We ran r²SCAN on r²SCAN+rVV10 geometries on a Cl atom (in Cl3Si; bonded to Si, and to Co of the surface; one of 2 alike) of the adsorbed product of the step SiCl4 → SiCl3* + Cl* on pristine Co(0001) (surface coverage 1.19 nm⁻²) (remark: the product may have lower forms) and found that its ground-state partial charge on Cl from Bader analysis is -0.70 e, its Bader charge of Cl with the core hole (hole charge included) is -0.08 e and its adsorbate Bader electron gain in the core-hole state (overstates charge transfer) is 0.65.